First-principles data

## SbH3 (Ama2)
rev-vdW-DF2 results
density: 2.829 g/cm³
mean distance to the nearest neighbour: 1.738 Å
lattice constant c: 5.462 Å
mean distance from the H site to its first shell of neighbours: 1.738 Å

## Au-Al compound Au<sub>2</sub>Al (C2/c)
DFT (r2SCAN) results
density: 13.84 g/cm³
mean distance to the nearest neighbour: 2.562 Å
lattice constant a: 8.534 Å
lattice constant b: 5.020 Å
lattice constant c: 5.646 Å
β of the conventional cell: 123.4 °

## zirconium oxide (ZrO<sub>2</sub>) (P3<sub>1</sub>21)
DFT (PBEsol) results
density: 2.728 g/cm³
mean distance to the nearest neighbour: 1.953 Å
lattice constant a: 6.187 Å
lattice constant c: 6.787 Å
mean distance from the Zr site to its 4 nearest neighbours: 1.953 Å
expt.: ZrO2 (phase not stated): density 6.1 g/cm³ (ceramic, hot isostatically pressed)

## Rb2NaNF6 (Fm-3m)
hybrid DFT (HSE06) results
density: 3.747 g/cm³
mean distance to the nearest neighbour: 2.087 Å
lattice constant a: 8.294 Å
mean distance from the Rb site to its 12 nearest neighbours: 2.945 Å

## Sr<sub>2</sub>Ge<sub>3</sub>Se<sub>8</sub> (C2/m)
hybrid DFT (HSE06) results
density: 4.871 g/cm³
mean distance to the nearest neighbour: 2.606 Å
lattice constant a: 14.83 Å
lattice constant b: 7.597 Å
lattice constant c: 6.525 Å
β of the conventional cell: 108.1 °

## calcium lead telluride (CaPb<sub>2</sub>Te<sub>3</sub>) (P-3m1)
hybrid DFT (HSE06) results
density: 6.806 g/cm³
mean distance to the nearest neighbour: 3.229 Å
lattice constant a: 4.584 Å
lattice constant c: 11.23 Å
mean distance from the Ca site to its 6 nearest neighbours: 3.208 Å

## Co-Rh-Al compound Co<sub>2</sub>RhAl (P4/mmm)
DFT (PBEsol) results
density: 8.531 g/cm³
mean distance to the nearest neighbour: 2.478 Å
lattice constant a: 3.505 Å
lattice constant c: 3.926 Å
mean distance from the Rh site to its 12 nearest neighbours: 2.580 Å

## Ti-Ni-Al compound TiNiAl<sub>6</sub> (C2)
DFT (r2SCAN) results
density: 3.777 g/cm³
mean distance to the nearest neighbour: 2.676 Å
lattice constant a: 8.828 Å
lattice constant b: 11.62 Å
lattice constant c: 7.653 Å
β of the conventional cell: 115.5 °

## yttrium rhenium platinum silicide (Y<sub>2</sub>RePt<sub>3</sub>Si<sub>4</sub>) (P-4m2)
DFT (r2SCAN) results
density: 10.31 g/cm³
mean distance to the nearest neighbour: 2.576 Å
lattice constant a: 4.170 Å
lattice constant c: 9.834 Å
mean distance from the Re site to its 4 nearest neighbours: 2.436 Å

## Hf-Pt compound HfPt<sub>7</sub> (Fm-3m)
DFT (r2SCAN) results
density: 20.39 g/cm³
mean distance to the nearest neighbour: 2.812 Å
lattice constant a: 7.953 Å
mean distance from the Hf site to its 12 nearest neighbours: 2.812 Å

## Sr2UZnO6 (Fm-3m)
DFT (PBEsol) results
density: 6.898 g/cm³
mean distance to the nearest neighbour: 2.220 Å
lattice constant a: 8.210 Å
mean distance from the Zn site to its 6 nearest neighbours: 2.048 Å

## CsPtO6I (P312)
DFT (PBEsol) results
density: 5.769 g/cm³
lattice constant c: 6.755 Å
mean distance from the Cs site to its 6 nearest neighbours: 2.999 Å

## Zr<sub>2</sub>Pb<sub>2</sub>S<sub>7</sub>Se (Cm), 4 GPa
DFT (r2SCAN) results
density: 5.351 g/cm³
mean distance to the nearest neighbour: 2.536 Å
mean distance from the Pb site to its 6 nearest neighbours: 2.736 Å

## lanthanum iridium tin silicide (LaIr<sub>2</sub>SnSi) (I4mm)
DFT (r2SCAN) results
density: 11.24 g/cm³
mean distance to the nearest neighbour: 2.604 Å
lattice constant a: 4.239 Å
lattice constant c: 11.02 Å
mean distance from the Sn site to its 5 nearest neighbours: 2.696 Å

## FePt2Mn6 (C2/m)
DFT (r2SCAN) results
remark: not the ground state
density: 9.591 g/cm³
mean distance to the nearest neighbour: 2.678 Å
lattice constant a: 8.827 Å
lattice constant b: 3.913 Å
lattice constant c: 8.198 Å
β of the conventional cell: 108.5 °

## Ag-Rh-Pt compound Ag<sub>5</sub>RhPt<sub>2</sub> (P3m1)
DFT (r2SCAN) results
density: 13.24 g/cm³
mean distance to the nearest neighbour: 2.799 Å
lattice constant a: 2.799 Å
lattice constant c: 19.08 Å
mean distance from the Ag site to its 12 nearest neighbours: 2.847 Å

## Pb<sub>2</sub>STe (P2/m)
hybrid DFT (HSE06) results
density: 7.707 g/cm³
mean distance to the nearest neighbour: 3.138 Å

## Ag-Co compound AgCo<sub>4</sub> (I4/m)
DFT (PBEsol) results
density: 9.808 g/cm³
mean distance to the nearest neighbour: 2.419 Å
lattice constant a: 5.673 Å
lattice constant c: 3.615 Å
mean distance from the Ag site to its 12 nearest neighbours: 2.571 Å

## UNi2P2 (P4/nmm)
DFT (PBEsol) results
density: 10.04 g/cm³
mean distance to the nearest neighbour: 2.379 Å
lattice constant a: 3.971 Å
mean distance from the Ni site to its first shell of neighbours: 2.256 Å

## Na<sub>2</sub>LiBi<sub>3</sub>ZrS<sub>8</sub> (C2/m)
hybrid DFT (HSE06) results
density: 4.730 g/cm³
mean distance to the nearest neighbour: 2.708 Å
lattice constant a: 13.71 Å
lattice constant b: 7.949 Å
lattice constant c: 8.045 Å
β of the conventional cell: 124.6 °

## Hf<sub>2</sub>Co<sub>2</sub>SiGe<sub>3</sub> (Amm2)
DFT (r2SCAN) results
density: 9.778 g/cm³
mean distance to the nearest neighbour: 2.375 Å
lattice constant a: 4.086 Å
lattice constant b: 3.796 Å
lattice constant c: 15.79 Å
mean distance from the Co site to its 5 nearest neighbours: 2.273 Å

## InGa<sub>3</sub>NSb<sub>3</sub> (P3m1)
DFT (r2SCAN) results
density: 5.637 g/cm³
mean distance to the nearest neighbour: 2.436 Å
lattice constant a: 4.160 Å
lattice constant c: 13.83 Å
mean distance from the N site to its 4 nearest neighbours: 2.310 Å

## hafnium zirconium vanadium nitride (Hf<sub>4</sub>ZrVN<sub>4</sub>) (Cm)
DFT (r2SCAN) results
density: 11.34 g/cm³
mean distance to the nearest neighbour: 2.141 Å
lattice constant a: 10.06 Å
lattice constant b: 4.569 Å
lattice constant c: 6.277 Å
β of the conventional cell: 112.1 °

## P<sub>2</sub>S<sub>3</sub> (P2<sub>1</sub>/c)
r2SCAN+D3(BJ) results
density: 2.336 g/cm³
mean distance to the nearest neighbour: 2.117 Å
lattice constant a: 4.375 Å
lattice constant b: 9.580 Å
lattice constant c: 11.54 Å
β of the conventional cell: 111.7 °

## Ca-La-Ag-Ga compound Ca<sub>2</sub>LaAg<sub>2</sub>Ga<sub>7</sub> (R-3m)
DFT (r2SCAN) results
density: 6.391 g/cm³
mean distance to the nearest neighbour: 2.831 Å
lattice constant a: 5.596 Å
lattice constant c: 26.53 Å
mean distance from the Ga site to its first shell of neighbours: 2.777 Å

## bismuth nickel oxide (BiNiO<sub>3</sub>) (R3m)
DFT (r2SCAN) results
density: 9.058 g/cm³
mean distance to the nearest neighbour: 1.976 Å
lattice constant a: 5.428 Å
lattice constant c: 6.805 Å
mean distance from the Ni site to its 6 nearest neighbours: 1.942 Å

## Pd-In-Bi compound PdIn<sub>3</sub>Bi<sub>3</sub> (I4mm)
DFT (PBEsol) results
density: 10.01 g/cm³
mean distance to the nearest neighbour: 3.114 Å
lattice constant a: 3.292 Å
lattice constant c: 32.99 Å
mean distance from the Pd site to its 12 nearest neighbours: 3.027 Å

## BaSr3Mg4Bi4S2 (Amm2)
DFT (r2SCAN) results
density: 5.528 g/cm³
mean distance to the nearest neighbour: 2.834 Å
lattice constant a: 6.940 Å
lattice constant b: 6.943 Å
lattice constant c: 17.42 Å
mean distance from the Mg site to its 2 nearest neighbours: 2.455 Å

## Ni-Fe-Pt compound NiFe<sub>8</sub>Pt (Cmmm)
DFT (PBEsol) results
density: 10.17 g/cm³
mean distance to the nearest neighbour: 2.416 Å
lattice constant a: 4.012 Å
lattice constant b: 19.89 Å
lattice constant c: 2.867 Å
mean distance from the Ni site to its 8 nearest neighbours: 2.475 Å

## Hf<sub>4</sub>CdC<sub>2</sub>As (P-6m2)
DFT (r2SCAN) results
density: 11.53 g/cm³
mean distance to the nearest neighbour: 2.451 Å
lattice constant a: 3.351 Å
lattice constant c: 13.71 Å
mean distance from the Cd site to its 12 nearest neighbours: 3.251 Å

## In-Cu compound InCu<sub>5</sub> (P-3m1)
DFT (r2SCAN) results
density: 8.788 g/cm³
mean distance to the nearest neighbour: 2.542 Å
lattice constant a: 2.759 Å
lattice constant c: 12.40 Å
mean distance from the In site to its 12 nearest neighbours: 2.798 Å

## HgCd<sub>4</sub>Se<sub>2</sub>Te<sub>3</sub> (R3m)
hybrid DFT (HSE06) results
density: 6.038 g/cm³
mean distance to the nearest neighbour: 2.747 Å
lattice constant a: 4.526 Å
lattice constant c: 55.39 Å
mean distance from the Cd site to its 4 nearest neighbours: 2.773 Å